Calculations on La4Sn2O (P2_1/m) with DFT-r2SCAN yield a modulus of rigidity (G) of 22.7 GPa, a tensile modulus of 58.8 GPa, a Poisson's ratio of 0.30, a ρ of 6.28 g/cm^3, a K of 46.8 GPa and a universal anisotropy index A^U of 1.4.